Calculations on Ag3MoCl7 (Cm) with r²SCAN+U+rVV10 yield a volume per atom of 25.2 Å^3/atom.
Calculations on RbK2LiI4 (Cmcm) with r²SCAN+rVV10 yield a volume per atom of 41.6 Å^3/atom.